Relaxed structures from a DFT study of Sr on Ga's site in GaAl3P4 (P-43m)

They can include metastable forms and reference structures, such as a clean host or a free molecule. Learned potentials proposed many of the starting structures, and made any amorphous part.

A periodic cell (Al36Ga11P48Sr, charge +2, atomic moments summing to 0.5 μB), relaxed in r2SCAN:
96
Lattice="5.4726 10.9453 5.4726 5.4726 5.4726 -10.9453 -5.4726 10.9453 -5.4726" pbc="T T T"
P 1.749 18.206 -14.659
Al 2.854 16.421 -13.558
P 1.351 15.062 -12.333
Ga 0.047 10.92 -10.958
Al 2.734 13.679 -10.957
Ga -0.01 16.425 -10.942
Al 2.737 19.164 -10.917
P 4.088 9.589 -9.594
P 1.363 12.32 -9.591
P 4.095 15.046 -9.593
P -1.38 15.057 -9.584
P 1.365 17.784 -9.582
P 4.115 20.525 -9.566
Al 0.019 8.208 -8.219
Al 2.725 10.951 -8.221
Al -0.01 13.68 -8.232
Al 5.454 13.678 -8.223
Al 2.733 16.409 -8.224
Al 5.484 19.142 -8.211
Al 2.726 21.865 -8.208
Al 5.414 8.321 -8.127
Al 5.467 24.53 -8.125
P 4.091 6.841 -6.851
P 4.089 12.314 -6.852
P 1.369 15.031 -6.871
P 6.82 15.053 -6.866
P 4.103 17.777 -6.864
P 6.86 20.507 -6.853
P 1.361 9.585 -6.85
P 6.855 9.629 -6.788
P -1.383 12.311 -6.85
P 1.353 20.509 -6.848
P 4.073 23.202 -6.788
Al 2.728 2.732 -5.456
Al 2.713 8.21 -5.478
Ga 0.003 10.953 -5.48
Ga 5.414 10.953 -5.454
Al 8.102 13.609 -5.532
Al 2.724 13.674 -5.483
Al -2.659 13.793 -5.524
Ga 0.017 16.421 -5.535
Ga 5.461 16.412 -5.482
Al 2.743 19.147 -5.508
Al 8.235 19.129 -5.508
Ga -0.002 5.444 -5.43
Sr -5.08 10.691 -5.13
P 1.396 17.745 -4.156
P 4.142 20.494 -4.151
P 1.352 6.849 -4.106
P -1.393 9.591 -4.123
P 4.077 9.562 -4.103
P 1.362 12.312 -4.107
P 6.798 12.278 -4.08
P 4.1 15.036 -4.123
P -1.315 15.101 -4.09
P 6.836 17.791 -4.128
P 9.233 14.731 -3.816
Al -0.061 19.07 -2.854
Al 2.797 21.922 -2.842
Al 2.723 5.478 -2.746
Al -0.016 8.209 -2.737
Al 5.463 8.202 -2.75
Al 2.722 10.938 -2.739
Al 0.028 13.692 -2.735
Al 5.441 13.675 -2.733
Al 2.74 16.391 -2.75
Al 8.111 16.45 -2.681
P 1.68 20.173 -1.741
P 1.351 4.115 -1.382
P -1.381 6.844 -1.38
P 4.094 6.842 -1.385
P 1.353 9.575 -1.379
P 4.085 12.305 -1.371
P 1.382 15.054 -1.359
P 4.166 17.724 -1.404
P -1.375 17.783 -1.376
P -1.296 12.354 -1.296
P 6.801 15.019 -1.335
Ga -0.004 5.483 -0.003
Al 2.723 8.205 -0.02
Ga 0.042 10.929 0.042
Ga 5.466 10.939 -0.013
Al 2.738 13.671 0.009
Ga -0.007 16.406 -0.008
Al 2.829 19.046 -0.007
P 4.082 9.58 1.345
P 1.361 6.85 1.36
P 1.389 12.304 1.386
P 6.817 12.318 1.364
P 4.098 15.034 1.383
P 1.359 17.793 1.357
Al 2.721 5.485 2.721
Al 2.738 16.409 2.734
Al 2.764 10.961 2.762
Al 5.439 13.657 2.762
P 4.121 12.29 4.121

A periodic cell (Al36Ga11P48Sr, charge +1, atomic moments summing to 1.1 μB), relaxed in r2SCAN:
96
Lattice="5.4726 10.9453 5.4726 5.4726 5.4726 -10.9453 -5.4726 10.9453 -5.4726" pbc="T T T"
P 1.755 18.146 -14.645
Al 2.745 21.904 -13.67
Al 2.825 16.347 -13.584
P 1.36 15.027 -12.304
Ga -0.008 10.965 -10.957
Al 2.624 8.289 -10.909
Al 2.737 13.663 -10.941
Ga 0.002 16.407 -10.937
Al 2.738 19.153 -10.923
P 4.115 9.559 -9.584
P 1.377 12.294 -9.577
P -1.364 15.025 -9.575
P 4.107 15.027 -9.58
P 1.37 17.777 -9.577
P 4.103 20.532 -9.577
Al 2.733 10.925 -8.202
Al 0.005 13.654 -8.215
Al 5.469 13.659 -8.207
Al 2.74 16.399 -8.223
Al -0.003 19.142 -8.212
Al 5.451 19.148 -8.221
Al 2.725 21.882 -8.202
Al 5.446 24.614 -8.21
Al 5.441 8.286 -8.09
P 9.166 18.155 -7.243
P 1.379 15.021 -6.866
P 4.102 17.772 -6.859
P 6.805 20.562 -6.88
P 4.094 6.817 -6.841
P 1.371 9.558 -6.837
P 6.857 9.628 -6.783
P -1.381 12.291 -6.845
P 4.096 12.299 -6.846
P 6.835 15.027 -6.838
P 1.36 20.51 -6.843
P 4.094 23.249 -6.837
Ga 0.028 5.483 -5.506
Al 2.736 8.19 -5.465
Ga 0.007 10.935 -5.472
Al 2.735 13.667 -5.477
Al -2.619 13.766 -5.483
Ga 0.047 16.422 -5.518
Ga 5.466 16.409 -5.482
Al 2.748 19.149 -5.492
Al 2.737 24.61 -5.471
Ga 5.444 10.961 -5.43
Al 8.204 13.665 -5.446
P 4.152 20.504 -4.151
P 1.375 6.823 -4.098
P -1.365 9.559 -4.115
P 4.092 9.561 -4.097
P 1.37 12.303 -4.104
P 6.827 12.304 -4.091
P 4.107 15.033 -4.117
P -1.302 15.107 -4.087
P 1.392 17.76 -4.146
P 6.849 17.757 -4.102
P 9.512 14.981 -4.043
Al 2.75 16.407 -2.754
Al 0.018 19.097 -2.774
Al 2.784 21.83 -2.783
Al 2.744 5.448 -2.743
Al 0.003 8.189 -2.742
Al 2.73 10.929 -2.734
Al 0.026 13.679 -2.735
Al 5.467 13.676 -2.733
Al 8.199 16.361 -2.723
Al 5.484 19.142 -2.746
P 1.528 20.34 -1.533
P 1.36 4.079 -1.358
P -1.37 6.834 -1.374
P 4.101 6.823 -1.38
P 1.37 9.55 -1.375
P 4.097 12.304 -1.376
P 1.375 15.058 -1.377
P -1.366 17.794 -1.365
P 4.136 17.76 -1.39
P -1.327 12.329 -1.329
P 6.83 15.025 -1.35
Sr 0.098 0.402 -0.111
Ga 0 5.477 -0.001
Al 2.741 8.186 -0.009
Ga 0.003 10.901 -0.005
Ga 5.467 10.937 -0.01
Al 2.733 13.678 -0.029
Ga 0.003 16.418 -0.004
Al 2.768 19.101 -0.018
P 1.329 12.326 1.319
P 4.083 15.099 1.309
P 1.373 6.831 1.368
P 4.113 9.553 1.359
P 6.846 12.286 1.377
P 1.363 17.793 1.365
Al 2.637 10.87 2.635
Al 5.497 13.769 2.615
Al 2.733 16.434 2.72

A periodic cell (Al18Ga5P24Sr, charge -1), relaxed in r2SCAN:
48
Lattice="-5.4726 -5.4726 5.4726 -5.4726 5.4726 5.4726 -5.4726 0 -10.9453" pbc="T T T"
P -6.807 1.321 -6.875
Sr -10.927 -5.426 -5.467
Ga -5.434 0.006 -5.522
Al -8.162 2.667 -5.502
Al -8.15 -2.667 -5.447
P -6.78 -1.303 -4.109
P -9.585 1.372 -4.108
P -9.322 -3.835 -3.843
Al -13.634 -0.034 -2.763
Al -2.789 0.024 -2.797
Al -10.929 -2.668 -2.678
Al -5.478 -2.727 -2.732
Al -8.218 0.004 -2.746
Al -10.974 2.669 -2.681
P -4.084 -1.385 -1.389
P -6.851 1.384 -1.397
P -9.557 4.08 -1.389
P -6.813 -4.085 -1.313
P -9.591 -1.298 -1.309
P -12.326 1.321 -1.302
Ga -5.465 0.005 -0.078
Al -8.211 -2.703 0
Al -8.215 2.726 0.002
Ga -10.962 0.007 0.072
P -9.605 -4.083 1.314
P -6.836 -1.296 1.31
P -4.104 1.321 1.298
P -12.341 -1.385 1.383
P -9.577 1.378 1.397
P -6.862 4.081 1.381
Al -10.947 -2.727 2.729
Al -5.501 -2.672 2.676
Al -8.209 0.002 2.748
Al -5.458 2.665 2.676
Al -13.63 0.028 2.795
Al -2.786 -0.032 2.754
P -7.087 -3.857 3.855
P -3.888 3.848 3.874
P -4.132 -1.375 4.126
P -9.639 -1.313 4.111
P -6.842 1.368 4.106
Al -8.267 -2.678 5.446
Ga -10.98 0.006 5.52
Ga -5.468 -0.007 5.464
Al -8.263 2.668 5.496
P -6.813 -1.369 6.806
P -9.614 1.321 6.878
P -7.058 3.859 7.052

A periodic cell (Al18Ga5P24Sr, charge +2, net moment 1 μB), relaxed in HSE06 with forces of up to 0.14 eV/Å left:
48
Lattice="-5.4726 -5.4726 5.4726 -5.4726 5.4726 5.4726 -5.4726 0 -10.9453" pbc="T T T"
P -6.792 1.313 -6.899
Al -8.138 -2.598 -5.523
Ga -5.414 0.026 -5.471
Al -8.119 2.634 -5.485
Sr -10.573 5.219 -5.188
P -6.815 -1.288 -4.107
P -9.608 1.394 -4.139
P -9.221 -3.689 -3.733
Al -5.484 -2.705 -2.757
Al -11.004 -2.594 -2.663
Al -8.221 0.049 -2.748
Al -2.727 0.059 -2.731
Al -10.945 2.648 -2.654
P -4.118 -1.341 -1.419
P -6.856 1.397 -1.392
P -9.595 4.115 -1.401
P -6.811 -4.042 -1.324
P -9.571 -1.291 -1.339
P -12.36 1.323 -1.321
Ga -5.508 -0.015 -0.059
Al -8.22 -2.695 0.016
Al -8.226 2.738 -0.027
Ga -10.938 0.02 0.059
P -12.352 -1.36 1.349
P -4.118 1.36 1.275
P -6.901 4.129 1.34
P -9.574 -4.069 1.358
P -6.847 -1.332 1.354
P -9.585 1.408 1.373
P -1.735 -1.693 1.657
Al -5.58 2.66 2.59
Al -10.955 -2.727 2.726
Al -5.557 -2.741 2.736
Al -8.234 0.005 2.713
Al -13.578 -0.006 2.842
Al -2.86 0.059 2.762
P -3.795 3.737 3.693
P -6.826 -4.125 4.114
P -4.167 -1.372 4.101
P -9.6 -1.346 4.08
P -6.869 1.377 4.082
Al -8.213 -2.747 5.379
Ga -5.496 0.034 5.441
Al -8.339 2.673 5.382
Ga -10.964 -0.031 5.466
P -6.845 -1.372 6.767
P -9.651 1.362 6.843
Al -8.164 0.054 8.091

A periodic cell (Al18Ga5P24Sr, charge +1), relaxed in HSE06:
48
Lattice="-5.4726 -5.4726 5.4726 -5.4726 5.4726 5.4726 -5.4726 0 -10.9453" pbc="T T T"
P -6.848 1.298 -6.855
P -9.593 -1.414 -6.82
Sr -10.854 -5.027 -5.557
Al -8.078 -2.658 -5.505
Ga -5.442 -0.014 -5.518
Al -8.203 2.671 -5.489
P -6.783 -1.332 -4.079
P -9.586 1.344 -4.105
P -4.133 1.373 -4.139
P -12.363 4.012 -4.05
P -9.176 -3.733 -3.679
Al -13.64 -0.083 -2.758
Al -2.834 -0.098 -2.835
Al -8.222 -0.001 -2.744
Al -10.974 2.693 -2.739
Al -5.495 2.72 -2.742
Al -11.004 -2.666 -2.611
P -4.097 -1.418 -1.361
P -12.318 1.311 -1.355
P -6.854 1.358 -1.387
P -9.579 4.044 -1.367
P -6.825 -4.1 -1.321
P -9.577 -1.325 -1.317
Ga -5.464 -0.003 -0.069
Al -8.219 -2.735 0.004
Al -8.21 2.697 0.006
Ga -10.956 0.01 0.06
P -6.861 -1.323 1.322
P -4.111 1.296 1.344
P -12.329 -1.405 1.358
P -9.574 1.36 1.395
P -6.837 4.055 1.369
Al -5.431 -2.658 2.611
Al -2.748 -0.08 2.723
Al -10.94 2.713 2.749
Al -5.463 2.665 2.717
Al -13.593 -0.095 2.841
Al -8.213 -0.002 2.756
P -7.255 -3.741 3.695
P -3.978 3.927 3.966
P -9.645 -1.336 4.092
P -6.843 1.344 4.112
Al -8.34 -2.668 5.513
Ga -10.968 -0.003 5.52
Ga -5.462 -0.01 5.459
Al -8.2 2.696 5.503
P -6.801 -1.414 6.792
P -9.565 1.314 6.867

A periodic cell (Al18Ga5P24Sr, net moment 1 μB), relaxed in HSE06 with forces of up to 0.11 eV/Å left:
48
Lattice="-5.4726 -5.4726 5.4726 -5.4726 5.4726 5.4726 -5.4726 0 -10.9453" pbc="T T T"
P -6.828 1.294 -6.876
Al -8.114 -2.609 -5.512
Ga -5.419 0.015 -5.512
Al -8.194 2.652 -5.52
P -6.786 -1.3 -4.098
P -9.601 1.363 -4.114
P -9.151 -3.641 -3.636
Al -2.766 0.006 -2.772
Al -5.495 2.734 -2.752
Al -5.473 -2.73 -2.735
Al -8.233 0.018 -2.748
Al -11.012 2.674 -2.721
Al -11.029 -2.62 -2.633
P -4.098 -1.389 -1.396
P -6.857 1.37 -1.396
P -9.593 4.06 -1.39
P -6.812 -4.077 -1.311
P -9.596 -1.3 -1.315
P -12.363 1.312 -1.332
Ga -5.476 -0.019 -0.071
Al -8.224 -2.71 0.01
Al -8.22 2.714 -0.009
Ga -10.977 0.022 0.063
Sr -16.08 0.162 0.136
P -9.593 -4.087 1.34
P -6.855 -1.322 1.324
P -4.122 1.314 1.294
P -12.362 -1.389 1.353
P -9.591 1.378 1.382
P -6.873 4.081 1.355
Al -5.532 -2.713 2.683
Al -8.226 -0.006 2.735
Al -2.786 -0.049 2.705
Al -5.499 2.651 2.655
Al -13.593 -0.047 2.853
P -3.925 3.838 3.852
P -6.992 -3.98 3.952
P -4.143 -1.383 4.097
P -9.633 -1.345 4.086
P -6.862 1.352 4.091
Al -8.267 -2.728 5.42
Ga -5.475 0 5.443
Ga -10.955 -0.021 5.511
Al -8.249 2.69 5.474
P -6.829 -1.38 6.77
P -9.609 1.34 6.857
P -6.978 3.945 6.942
Al -8.193 -0.052 8.145

A periodic cell (Al18Ga5P24Sr, charge -1), relaxed in HSE06 with forces of up to 0.12 eV/Å left:
48
Lattice="-5.4726 -5.4726 5.4726 -5.4726 5.4726 5.4726 -5.4726 0 -10.9453" pbc="T T T"
P -6.809 1.316 -6.884
Sr -10.948 -5.39 -5.466
Al -8.147 -2.674 -5.453
Ga -5.431 0.005 -5.528
Al -8.162 2.669 -5.505
P -6.775 -1.31 -4.117
P -9.575 1.37 -4.105
P -9.319 -3.845 -3.849
Al -13.634 -0.04 -2.755
Al -8.211 -0.003 -2.752
Al -2.783 0.019 -2.799
Al -10.925 -2.674 -2.682
Al -5.479 -2.728 -2.728
Al -10.97 2.664 -2.684
P -4.075 -1.389 -1.391
P -6.845 1.385 -1.41
P -9.555 4.07 -1.39
P -6.818 -4.09 -1.316
P -9.587 -1.301 -1.317
P -12.316 1.314 -1.299
Ga -5.464 0.004 -0.087
Al -8.207 -2.702 -0.003
Al -8.207 2.72 -0.003
Ga -10.95 0.002 0.079
P -9.597 -4.088 1.31
P -6.828 -1.298 1.308
P -4.099 1.315 1.295
P -12.34 -1.389 1.383
P -9.571 1.384 1.402
P -6.859 4.073 1.382
Al -10.937 -2.726 2.721
Al -5.489 -2.674 2.672
Al -8.202 -0.001 2.745
Al -2.783 -0.041 2.75
Al -5.447 2.667 2.68
Al -13.631 0.018 2.792
P -7.09 -3.848 3.842
P -3.914 3.876 3.907
P -4.132 -1.374 4.13
P -9.635 -1.313 4.109
P -6.839 1.369 4.102
Al -8.266 -2.678 5.444
Ga -10.981 0.003 5.518
Ga -5.47 -0.001 5.47
Al -8.256 2.667 5.497
P -6.811 -1.374 6.807
P -9.607 1.314 6.875
P -7.037 3.867 7.038

A periodic cell (Al18Ga5P24Sr, net moment 1 μB), relaxed in HSE06:
48
Lattice="-5.4726 -5.4726 5.4726 -5.4726 5.4726 5.4726 -5.4726 0 -10.9453" pbc="T T T"
P -6.834 1.302 -6.892
Al -8.104 -2.62 -5.527
Ga -5.431 0.018 -5.523
Al -8.2 2.667 -5.531
Sr -10.72 -5.276 -5.284
P -6.782 -1.307 -4.104
P -9.593 1.364 -4.121
P -9.129 -3.645 -3.647
Al -8.218 0.023 -2.758
Al -2.767 0.006 -2.784
Al -5.483 2.734 -2.758
Al -5.461 -2.728 -2.739
Al -11.002 2.668 -2.725
Al -11.008 -2.619 -2.635
P -4.09 -1.385 -1.396
P -6.849 1.376 -1.402
P -9.595 4.063 -1.398
P -6.813 -4.07 -1.322
P -9.574 -1.299 -1.323
P -12.34 1.301 -1.335
Ga -5.469 -0.006 -0.072
Al -8.215 -2.709 0.013
Al -8.217 2.717 -0.018
Ga -10.965 0.01 0.062
P -9.596 -4.093 1.327
P -12.352 -1.398 1.349
P -6.841 -1.315 1.317
P -4.113 1.325 1.301
P -9.581 1.377 1.376
P -6.874 4.074 1.357
Al -5.521 -2.714 2.674
Al -2.799 -0.056 2.715
Al -8.219 -0.008 2.731
Al -5.484 2.668 2.671
Al -13.585 -0.052 2.842
P -7.006 -3.963 3.926
P -3.971 3.899 3.911
P -4.155 -1.386 4.109
P -9.635 -1.336 4.086
P -6.86 1.355 4.085
Al -8.269 -2.721 5.412
Ga -10.97 -0.022 5.506
Ga -5.487 0.002 5.452
Al -8.255 2.677 5.469
P -6.834 -1.386 6.779
P -9.613 1.327 6.85
P -7.008 3.915 6.964
Al -8.201 -0.055 8.161

A periodic cell (Al18Ga5P24Sr, charge +3), relaxed in HSE06:
48
Lattice="-5.4726 -5.4726 5.4726 -5.4726 5.4726 5.4726 -5.4726 0 -10.9453" pbc="T T T"
P -6.8 1.33 -6.871
Al -8.102 -2.628 -5.507
Ga -5.424 0.001 -5.478
Al -8.125 2.654 -5.44
Sr -10.822 5.418 -5.37
P -6.799 -1.307 -4.089
P -9.582 1.37 -4.118
P -9.239 -3.746 -3.763
Al -5.476 -2.732 -2.753
Al -2.814 -0.048 -2.818
Al -8.203 0.026 -2.74
Al -10.896 2.654 -2.656
Al -5.477 2.732 -2.739
Al -10.984 -2.621 -2.642
P -4.114 -1.375 -1.386
P -6.849 1.389 -1.387
P -9.571 4.102 -1.378
P -6.818 -4.062 -1.341
P -9.555 -1.309 -1.337
P -12.321 1.33 -1.326
Ga -5.5 -0.011 -0.068
Al -8.209 -2.714 -0.002
Al -8.219 2.717 -0.014
Ga -10.919 0.005 0.061
P -9.586 -4.066 1.337
P -6.858 -1.333 1.347
P -4.112 1.325 1.307
P -6.868 4.099 1.344
P -12.315 -1.37 1.364
P -9.573 1.392 1.381
Al -5.551 2.652 2.629
Al -5.439 -2.664 2.659
Al -8.221 0.013 2.726
Al -13.586 -0.042 2.824
Al -2.826 0.048 2.796
P -7.093 -3.863 3.847
P -3.806 3.772 3.761
P -4.136 -1.381 4.136
P -9.613 -1.331 4.074
P -6.851 1.363 4.098
Al -8.309 2.651 5.411
Al -8.301 -2.663 5.488
Ga -10.982 -0.019 5.468
Ga -5.48 0.035 5.462
P -6.817 -1.382 6.793
P -9.627 1.323 6.848
P -7.165 3.78 7.142
Al -8.134 0.046 8.129

A periodic cell (Al18Ga5P24Sr, charge +2, net moment 3 μB), relaxed in HSE06:
48
Lattice="-5.4726 -5.4726 5.4726 -5.4726 5.4726 5.4726 -5.4726 0 -10.9453" pbc="T T T"
P -6.784 1.315 -6.894
Al -8.132 -2.614 -5.518
Ga -5.412 0.019 -5.478
Al -8.111 2.642 -5.477
Sr -10.721 5.194 -5.239
P -6.809 -1.292 -4.108
P -9.596 1.396 -4.133
P -9.254 -3.748 -3.79
Al -5.48 -2.708 -2.755
Al -10.987 -2.612 -2.679
Al -8.212 0.044 -2.75
Al -2.742 0.054 -2.749
Al -10.932 2.64 -2.64
P -4.117 -1.337 -1.412
P -6.848 1.398 -1.395
P -9.582 4.109 -1.396
P -6.817 -4.048 -1.337
P -9.568 -1.299 -1.35
P -12.344 1.315 -1.313
Ga -5.506 -0.005 -0.058
Al -8.21 -2.692 0.005
Al -8.218 2.734 -0.022
Ga -10.927 0.007 0.062
P -9.574 -4.064 1.343
P -4.113 1.364 1.29
P -6.894 4.128 1.345
P -12.329 -1.371 1.356
P -6.847 -1.322 1.351
P -9.579 1.409 1.375
P -1.762 -1.727 1.707
Al -5.566 2.671 2.604
Al -10.94 -2.729 2.729
Al -5.536 -2.714 2.723
Al -8.224 0.017 2.719
Al -13.588 -0.016 2.817
Al -2.859 0.061 2.782
P -3.781 3.754 3.711
P -6.876 -4.061 4.063
P -4.161 -1.369 4.116
P -9.6 -1.331 4.081
P -6.858 1.387 4.094
Al -8.228 -2.72 5.399
Al -8.339 2.672 5.391
Ga -10.975 -0.022 5.46
Ga -5.489 0.036 5.456
P -6.838 -1.368 6.775
P -9.649 1.361 6.845
Al -8.153 0.058 8.098

A periodic cell (Al18Ga5P24Sr, charge +2, net moment 1 μB), relaxed in DD-RSH-CAM:
48
Lattice="-5.4726 -5.4726 5.4726 -5.4726 5.4726 5.4726 -5.4726 0 -10.9453" pbc="T T T"
P -6.792 1.318 -6.899
Al -8.138 -2.598 -5.526
Ga -5.41 0.026 -5.469
Al -8.119 2.636 -5.484
Sr -10.575 5.202 -5.172
P -6.815 -1.293 -4.104
P -9.6 1.4 -4.131
P -9.224 -3.696 -3.742
Al -5.479 -2.704 -2.757
Al -11.003 -2.598 -2.667
Al -8.218 0.046 -2.749
Al -2.73 0.058 -2.736
Al -10.946 2.651 -2.656
Al -5.487 2.743 -2.746
P -4.115 -1.339 -1.419
P -6.86 1.397 -1.39
P -9.591 4.111 -1.404
P -6.806 -4.044 -1.331
P -9.568 -1.296 -1.344
P -12.364 1.328 -1.327
Ga -5.511 -0.019 -0.052
Al -8.218 -2.698 0.008
Al -8.227 2.739 -0.025
Ga -10.941 0.018 0.054
P -4.115 1.362 1.28
P -6.901 4.129 1.341
P -9.57 -4.06 1.362
P -12.354 -1.362 1.352
P -6.862 -1.339 1.36
P -9.586 1.41 1.371
P -1.74 -1.693 1.657
Al -5.578 2.664 2.591
Al -5.557 -2.738 2.735
Al -8.236 0.013 2.712
Al -13.58 -0.007 2.84
Al -2.857 0.062 2.764
P -3.796 3.743 3.698
P -6.833 -4.12 4.111
P -9.593 -1.354 4.068
P -4.165 -1.374 4.097
P -6.868 1.383 4.079
Al -8.215 -2.743 5.385
Ga -5.492 0.037 5.445
Al -8.34 2.673 5.381
Ga -10.956 -0.035 5.463
P -6.845 -1.373 6.771
P -9.649 1.367 6.847
Al -8.165 0.055 8.09

A periodic cell (Al18Ga5P24Sr, charge +1), relaxed in DD-RSH-CAM:
48
Lattice="-5.4726 -5.4726 5.4726 -5.4726 5.4726 5.4726 -5.4726 0 -10.9453" pbc="T T T"
P -6.852 1.303 -6.861
P -9.595 -1.424 -6.819
Al -8.077 -2.663 -5.499
Ga -5.444 -0.012 -5.518
Al -8.207 2.673 -5.489
P -6.784 -1.332 -4.076
P -9.583 1.346 -4.102
P -12.36 4.015 -4.053
P -9.166 -3.739 -3.677
Al -13.645 -0.088 -2.754
Al -2.833 -0.1 -2.834
Al -8.222 -0.002 -2.744
Al -10.973 2.694 -2.742
Al -5.495 2.719 -2.744
Al -10.992 -2.674 -2.616
P -4.094 -1.419 -1.36
P -12.322 1.314 -1.362
P -6.858 1.362 -1.391
P -9.577 4.043 -1.373
P -6.823 -4.096 -1.326
P -9.573 -1.328 -1.32
Ga -5.466 0.001 -0.066
Al -8.216 -2.735 0.002
Al -8.211 2.7 0.004
Ga -10.956 0.011 0.057
P -9.603 -4.095 1.335
P -6.863 -1.323 1.323
P -12.33 -1.409 1.358
P -4.105 1.3 1.353
P -9.568 1.363 1.396
P -6.839 4.051 1.372
Al -5.438 -2.664 2.61
Al -2.748 -0.087 2.725
Al -10.935 2.715 2.748
Al -5.463 2.668 2.722
Al -13.591 -0.096 2.838
Al -8.212 -0.002 2.755
P -7.261 -3.745 3.686
P -3.996 3.942 3.987
P -9.641 -1.339 4.086
P -6.846 1.345 4.109
Sr -5.395 -5.006 5.396
Al -8.338 -2.676 5.505
Ga -10.966 -0.003 5.519
Ga -5.464 -0.011 5.462
Al -8.196 2.698 5.503
P -6.806 -1.426 6.797
P -9.56 1.316 6.868

A periodic cell (Al18Ga5P24Sr, net moment 1 μB), relaxed in DD-RSH-CAM:
48
Lattice="-5.4726 -5.4726 5.4726 -5.4726 5.4726 5.4726 -5.4726 0 -10.9453" pbc="T T T"
P -6.83 1.3 -6.869
Al -8.145 -2.613 -5.484
Ga -5.423 0.011 -5.49
Al -8.177 2.633 -5.485
P -6.805 -1.3 -4.088
P -9.618 1.376 -4.097
P -9.225 -3.677 -3.678
Al -5.487 -2.726 -2.729
Al -8.244 0.02 -2.738
Al -2.759 0.027 -2.748
Al -11.034 2.699 -2.715
Al -5.508 2.741 -2.743
Al -11.024 -2.625 -2.636
P -4.095 -1.391 -1.4
P -6.871 1.377 -1.39
P -9.599 4.062 -1.386
P -6.823 -4.075 -1.308
P -9.603 -1.299 -1.308
P -12.376 1.327 -1.322
Ga -5.482 -0.024 -0.074
Al -8.232 -2.708 0.016
Sr -15.941 0.046 0.04
Al -8.231 2.722 -0.004
Ga -10.978 0.027 0.066
P -6.862 -1.323 1.334
P -4.117 1.312 1.288
P -9.594 -4.077 1.361
P -12.38 -1.374 1.368
P -9.594 1.387 1.395
P -6.888 4.093 1.364
Al -5.534 2.631 2.627
Al -5.543 -2.712 2.703
Al -8.233 -0.003 2.738
Al -2.771 -0.042 2.698
Al -13.626 -0.014 2.851
P -3.83 3.737 3.743
P -6.941 -4.018 4.008
P -9.628 -1.352 4.088
P -4.133 -1.378 4.084
P -6.875 1.364 4.095
Al -8.253 -2.735 5.419
Ga -5.469 0.006 5.433
Ga -10.958 -0.017 5.509
Al -8.245 2.712 5.486
P -6.828 -1.377 6.77
P -9.616 1.358 6.86
P -6.942 3.993 6.906
Al -8.17 -0.013 8.119

A periodic cell (Al18Ga5P24Sr, charge -1), relaxed in DD-RSH-CAM:
48
Lattice="-5.4726 -5.4726 5.4726 -5.4726 5.4726 5.4726 -5.4726 0 -10.9453" pbc="T T T"
P -6.811 1.323 -6.889
Sr -10.947 -5.394 -5.467
Ga -5.436 0.005 -5.526
Al -8.16 2.669 -5.503
Al -8.147 -2.674 -5.449
P -6.779 -1.313 -4.108
P -9.572 1.37 -4.106
P -12.514 3.859 -3.901
P -9.315 -3.846 -3.843
Al -13.636 -0.041 -2.757
Al -8.211 0.001 -2.75
Al -2.789 0.017 -2.802
Al -10.922 -2.671 -2.68
Al -5.472 -2.729 -2.731
Al -10.966 2.663 -2.684
P -4.076 -1.39 -1.389
P -6.847 1.384 -1.404
P -9.554 4.072 -1.391
P -6.814 -4.083 -1.32
P -9.579 -1.304 -1.317
P -12.326 1.322 -1.308
Ga -5.459 0.008 -0.078
Al -8.207 -2.706 -0.003
Al -8.208 2.722 -0.003
Ga -10.953 0.006 0.07
P -9.601 -4.082 1.313
P -6.834 -1.301 1.308
P -4.087 1.324 1.304
P -12.338 -1.389 1.382
P -9.567 1.383 1.398
P -6.861 4.073 1.382
Al -10.944 -2.729 2.723
Al -5.492 -2.671 2.672
Al -8.202 0.001 2.742
Al -5.449 2.667 2.678
Al -13.625 0.017 2.795
Al -2.783 -0.043 2.753
P -7.094 -3.85 3.837
P -3.909 3.869 3.902
P -4.129 -1.381 4.128
P -9.633 -1.316 4.099
P -6.842 1.371 4.098
Al -8.266 -2.676 5.44
Ga -10.977 0.003 5.516
Ga -5.473 -0.003 5.47
Al -8.257 2.666 5.496
P -6.816 -1.382 6.812
P -9.606 1.321 6.881

A periodic cell (Al18Ga5P24Sr, net moment 1 μB), relaxed in DD-RSH-CAM with forces of up to 0.13 eV/Å left:
48
Lattice="-5.4726 -5.4726 5.4726 -5.4726 5.4726 5.4726 -5.4726 0 -10.9453" pbc="T T T"
P -6.839 1.304 -6.892
Al -8.108 -2.625 -5.53
Ga -5.432 0.018 -5.521
Al -8.204 2.67 -5.529
Sr -10.715 -5.275 -5.281
P -6.788 -1.313 -4.104
P -9.592 1.366 -4.119
P -9.136 -3.651 -3.654
Al -8.219 0.023 -2.759
Al -2.762 0.006 -2.779
Al -5.482 2.735 -2.758
Al -5.462 -2.728 -2.739
Al -11.002 2.672 -2.729
Al -11.011 -2.624 -2.64
P -4.087 -1.388 -1.398
P -6.851 1.379 -1.406
P -9.594 4.06 -1.398
P -6.82 -4.068 -1.328
P -9.573 -1.306 -1.33
P -12.34 1.304 -1.34
Ga -5.469 -0.006 -0.072
Al -8.215 -2.709 0.013
Al -8.217 2.717 -0.018
Ga -10.963 0.009 0.061
P -9.591 -4.092 1.332
P -6.842 -1.319 1.321
P -4.112 1.329 1.305
P -12.354 -1.401 1.35
P -9.578 1.379 1.379
P -6.876 4.072 1.36
Al -5.52 -2.718 2.678
Al -2.795 -0.055 2.71
Al -8.219 -0.009 2.732
Al -5.486 2.672 2.674
Al -13.591 -0.054 2.837
P -6.993 -3.974 3.939
P -3.981 3.908 3.92
P -4.152 -1.386 4.104
P -9.631 -1.34 4.085
P -6.862 1.358 4.083
Al -8.265 -2.725 5.413
Ga -10.971 -0.02 5.505
Ga -5.487 0.001 5.452
Al -8.251 2.681 5.469
P -6.84 -1.386 6.782
P -9.61 1.331 6.85
P -6.996 3.926 6.953
Al -8.205 -0.052 8.164
